DFT results

Compound & Symmetry & System & Theory & Remark & Result \\
\hline
RhSi & P2₁3, #198 & unsupported (111) film with a thickness of 0.54 nm, made, 8 atomic layers, unlike faces with the top one Rh-terminated and cut 0.81 Å above the next Si layer & r²SCAN & - & density of states at the Fermi level 0.723 states/(eV atom) \\
isolated system of one neutral selenium atom and one neutral mercury atom & - & lowest electronic state found, spin-unrestricted & scalar-relativistic PBE0 & unlike r2SCAN's & Nα − Nβ at R = 0.35 Å 2; Nα − Nβ at R = 2.4 Å 0.00 \\
reaction Ru(acac)2(CO)* → Ru(acac)2* + CO* on Ru(0001) & - & acac: acetylacetonate & rev-vdW-DF2 & this method puts whole depositions too far uphill & energy of reaction with all species adsorbed separately -0.23 eV \\
AlCl₃ adsorbed on the α-cristobalite SiO₂ (101) surface (4.9 single silanols nm⁻²) & - & coverage 0.61 per nm², intact & r2SCAN+rVV10 & this method missed its lab check; counts from the monomer, though the vapour can be largely dimers & E_ads (negative for stable adsorption) -1.72 eV \\
amorphous indium zinc oxide with an atomic In:Zn ratio of 5:1 & - & O atom (bonded to 4 In at 2.08 to 2.27 Å), defect-free, quenched sample 1 & HSE06 on r2SCAN geometries & such values missed their lab check; a learned potential made the glass & C_Q(¹⁷O) 2.91 MHz \\
polar orthorhombic (Pca21) HfO2 & - & (001) film at +1% biaxial strain & HSE06 on r2SCAN+rVV10 geometries & not checked against measurements & calculated VBM–CBM gap 6.1 eV \\
wurtzite ZnO & P63mc & Se on O's site, charge +1, spin 1/2, about C1 symmetry, nucleus: Zn with 3 O at 1.93 to 1.95 Å and 1 Se at 2.39 Å, 2.39 Å from the atom with the most spin & DD-PBE0 on HSE06 geometries & - & zinc-67 nuclear quadrupole coupling constant (NQCC) 30.0 MHz; net unpaired spin inside the atomic Voronoi polyhedron 0.024 electrons \\
amorphous In-Ga-Zn-O (In:Ga:Zn = 1:1:4) & - & O atom (bonded to 1 In, 1 Ga and 2 Zn; 3.90 Å from the defect) at an O vacancy holding two H (charge 0; as two H on metals; the missing O was bonded to 2 Ga and 1 Zn; nearest metals Zn at 1.9 Å, Ga at 1.9 Å, Ga at 2.1 Å, Ga at 3.0 Å and Ga at 3.1 Å) & HSE06 on r2SCAN geometries & such values missed their lab check; a learned potential made the glass; includes a lasting rearrangement of the glass & C_Q(¹⁷O) -1.63 MHz \\
rutile O₂Sn & P4₂/mnm, #136 & S-on-O substitution (S_O) & HSE & a further charge may be stable & highest stable charge state 6 e; minimum stable charge q_min 0.00 e \\
amorphous In-Ga-Zn oxide (In:Ga:Zn = 1:3:2) & - & O atom (neighbours Ga at 1.78 Å (which has 3 O), Zn at 1.96 Å (5 O), Zn at 2.03 Å (4 O); 3.0 Å from the defect) at an O vacancy (charge +1; the missing O was bonded to 1 In and 3 Ga; nearest metals Ga at 1.6 Å, Ga at 1.8 Å, Ga at 2.3 Å, In at 2.4 Å and Ga at 3.2 Å) & r²SCAN & a learned potential made the glass; this form is never the stable one in HSE06 & s-projected atomic spin population (PAW sphere) 0.004 electrons; p contribution to the atom's net spin in its projector augmented-wave (PAW) sphere 0.095 electrons \\
Si & Fd3̄m, #227 & under a constant hydrostatic pressure of 8 GPa, in tension along [100], other stresses relaxed, stress and strain counted from the hydrostatic state & r²SCAN & - & enthalpy change ΔH at a tensile strain of 15% 196.4 meV/atom; enthalpy change ΔH at a tensile strain of 17.5% 266.6 meV/atom; enthalpy change ΔH at a tensile strain of 20% 345.9 meV/atom \\
the reactant complex of the gas-phase abstraction Ga(CH3)3 + H → Ga(CH2)(CH3)2 + H2 & - & doublet & PW6B95-D3(BJ)//ωB97X-D3(BJ) & not checked against measurements & ΔH_298 with respect to the isolated reactants -38.9 kJ mol⁻¹ \\
AlLi & Fd3̄m, #227 & Li lattice sites left vacant at random, 6.2 per 100 lattice sites, or 12% of the Li sites, atoms at rest, averaged over directions & PBEsol + Kubo-Greenwood & not checked against measurements; over 15% unsure, as the sampled cells differ; the extrapolation to zero broadening is over 20% unsure; the cells have too few levels near the Fermi level for a sure extrapolation; unreliable and perhaps mostly an artifact, as the method gives even the perfect crystal a sizable resistivity & residual resistivity ρ0 11.8 μΩ cm; residual resistivity per unit defect concentration 1.9 μΩ cm per % of sites \\
NNb₂ & P3̄1m, #162 & solute Co atoms, rich limits set by the pure elements or spontaneous vacancies, ignoring other compounds & r²SCAN & this method missed its lab check; this route is in doubt & equilibrium activation energy for diffusion by the Nb vacancy mechanism, relative to its most stable site (Nb-rich limit) 5.38 eV; activation energy for Nb-vacancy-mediated diffusion at equilibrium under N-rich conditions, referenced to the most stable site 3.81 eV \\
β-N₄Si₃ & P6₃/m, #176 & Fe-on-Si substitution (Fe_Si), charge +1, spin 5/2, about Cs symmetry, nucleus: Si with 4 N at 1.72 to 1.74 Å, 3.1 Å from the atom with the most spin, mean of 2 alike & PBEsol on HSE06 geometries & a state with opposed spins is lower; not HSE06's ground state; not a gapped ground state in this method & net unpaired spin inside the atomic Voronoi polyhedron 0.012 electrons \\
(325̄2) TB in WC (WC type) & - & - & GGA-PBEsol & not checked against measurements & ideal work of separation 5.49 J/m2 \\
the gas-phase dissociation In(vinyl) → In + C2H3 & - & - & B2GP-PLYP-D3(BJ)//ωB97X-D3(BJ) & not checked against measurements & 0 K bond dissociation energy 2.62 eV \\
amorphous In-Ga-Zn oxide (In:Ga:Zn = 3:1:2) & - & Zn atom (bonded to 4 O at 1.94 to 2.00 Å), defect-free, quenched sample 4 & r2SCAN with semicore states & such values missed their lab check; a learned potential made the glass & ⁶⁷Zn quadrupole coupling constant (C_Q) 22.1 MHz \\
amorphous In-Ga oxide (In:Ga = 2:1) & - & O atom (bonded to 4 In at 2.14 to 2.45 Å), defect-free, quenched sample 1 & HSE06 on r2SCAN geometries & such values missed their lab check; a learned potential made the glass & C_Q(¹⁷O) -2.35 MHz \\
the reaction Ir(acac)3* → Ir(CH3C(O)CC(CH3)O)(acac)2* + H* on Ir(111) precovered with 15.5 Si per nm² & - & 1.61 nm² cell, acac: acetylacetonate & rev-vdW-DF2 & - & C-H bond length in the transition state (breaking bond) 1.67 Å; TS imaginary mode frequency with a frozen slab (absolute value) 795 cm^-1; net charge on the adsorbate at the saddle point (Bader partitioning) -2.04 e; ΔZPE‡ (forward) -0.19 eV \\
amorphous InGaZnO4 & - & In atom (neighbours O at 2.04, 2.14, 2.19 and 2.19 Å; nearest metal Zn at 3.13 Å; 1.96 Å from the defect) with the most spin in its sphere at an O vacancy (charge +1; the missing O was bonded to 3 In and 1 Zn; nearest metals Zn at 1.8 Å, In at 2.0 Å, In at 2.3 Å, In at 2.5 Å and Ga at 3.6 Å) & LAK on r2SCAN geometries & not checked against measurements; a learned potential made the glass; the isotropic part lacks core polarization; this form is never the stable one in HSE06 & Fermi contact term for ¹¹⁵In 945 MHz; principal value of A(¹¹⁵In) with the smallest magnitude 897 MHz; principal ¹¹⁵In hyperfine coupling constant of intermediate magnitude 898 MHz; ¹¹⁵In HFCC (largest-magnitude principal component) 1040 MHz \\
amorphous In-Ga-Zn-O (In:Ga:Zn = 5:1:6) & - & Zn atom (bonded to 4 O; 3.75 Å from the defect) at an O vacancy (charge +2; the missing O was bonded to 2 In and 2 Zn; nearest metals Zn at 2.3 Å, In at 2.4 Å, Zn at 2.5 Å, In at 2.6 Å and Zn at 3.0 Å) & r²SCAN & such values missed their lab check; a learned potential made the glass & ⁶⁷Zn quadrupole coupling constant (C_Q) -17.1 MHz; EFG asymmetry parameter η 0.54 \\
Al substituting for Co at the coincidence interface of Si-terminated CoSi2(111) with Ru(0001) & - & one solute atom per 0.86 nm², matched at 7:13 surface cells, rotated by 5.2°, Ru strained by 2% and 2% & r²SCAN & not checked against measurements; an idealized interface, with no sites tried inside the Ru & minimum segregation energy over all sites, relative to a substitutional site in bulk CoSi₂ (negative if bound) -1.86 eV \\
amorphous In-Ga-Zn-O (In:Ga:Zn = 2:1:2) & - & H atom (of a hydroxyl; nearest O at 0.998 and 1.64 Å; its O has Zn at 2.09 Å (which has 4 O), In at 2.19 Å (6 O), In at 2.20 Å (6 O)) at interstitial H (charge +1; as a hydroxyl; nearest metals In at 2.6 Å, Zn at 2.7 Å, In at 2.7 Å, In at 2.7 Å and In at 2.8 Å) & r²SCAN & such values missed their lab check, which had only other elements; a learned potential made the glass & ²H quadrupole coupling constant C_Q 0.193 MHz; EFG asymmetry parameter η 0.07 \\